Calculated properties

| Crystal | Functional | Nearest-neighbour distance to Rh at the foot of the step [Å] | QTAIM charge at the foot of the step [e] | Absolute Hirshfeld spin moment at the foot of the step [μ_B] |
|---|---|---|---|---|
| single Ir adatom at a close-packed step of Rh(100) | PBEsol | 2.49 | -0.13 | 0.00 |